The Siᵢ defect in cubic ordered AlSb₀.₁₂₅As₀.₈₇₅ [F4̄3m] (ordered compound, μi set to the pure elements) was studied in rev-vdW-DF2 with HSE06 band edges (remark: a lower state may be missing; not checked against measurements), where its defect formation energy E^f for a mid-gap Fermi level equals 3.06 eV and its most stable charge state with the Fermi level at midgap equals 2 e. The Nb_Bi defect in rhombohedral bismuth selenide [R3̄m] (chemical potentials referenced to the elemental phases) was studied in DFT-HSE06 (remark: a hybrid suits this metal reservoir poorly; not checked against measurements), where its defect formation energy E^f for a mid-gap Fermi level equals -1.24 eV, its most stable charge state with the Fermi level at midgap equals 2 e, its defect formation energy at the valence band maximum (q = +2) equals -2.08 eV and its defect formation energy at the valence band maximum (q = +1) equals -1.45 eV. The Ni_Si defect in orthorhombic silicon carbodiimide nitride (Si₂CN₄) [Aea2] (chemical potentials referenced to the elemental phases) was studied in DFT-HSE06 (remark: a hybrid suits this metal reservoir poorly; not checked against measurements), where its defect formation energy E^f for a mid-gap Fermi level equals 4.25 eV, its most stable charge state with the Fermi level at midgap equals -2 e, its defect formation energy at the valence band maximum (q = +1) equals 6.31 eV, its defect formation energy at the valence band maximum (q = 0) equals 6.64 eV, its defect formation energy at the valence band maximum (q = -1) equals 7.50 eV and its defect formation energy at the valence band maximum (q = -2) equals 10.03 eV. Interstitial Pt in GaAl3P4 [P-43m] (an ordered alloy, with the pure elements as reservoirs) was studied in DFT-HSE06 (remark: a lower state may be missing; a hybrid suits this metal reservoir poorly; not checked against measurements), where its defect formation energy E^f for a mid-gap Fermi level equals 1.21 eV, its most stable charge state with the Fermi level at midgap equals 0.00 e, its defect formation energy at the valence band maximum (q = +2) equals 0.65 eV, its defect formation energy at the valence band maximum (q = +1) equals 0.73 eV and its defect formation energy at the valence band maximum (q = 0) equals 1.21 eV.